According to optB86b-vdW, Ga2AsBi (P-4m2) (at 0.5 GPa) has a volume per atom of 22.6 Å³ per atom.

According to GGA-PBEsol, LiPt<sub>6</sub>Zn (P4/mmm, No. 123) has a volume per atom of 14.2 Å³ per atom.